{"formula": "diamond-cubic Ge", "sg": "Fd-3m", "case": "As on Ge's site next to Sn on Ge's site, at the measured lattice, charge +1, atom: Ge with 3 Ge at 2.45 to 2.46 Å and 1 As at 2.48 Å, 2.5 Å from the defect", "xc": "r2SCAN ΔSCF", "remark": "such values missed their lab check; one k-point can split like atoms by about 0.3 eV", "core-level Ge 2p binding-energy shift (relative to the perfect crystal) [eV]": 0.54, "initial-state part of the Ge 2p shift (relative to the perfect crystal) [eV]": 0.53, "final-state (screening) part of the Ge 2p shift (relative to the perfect crystal) [eV]": 0.01}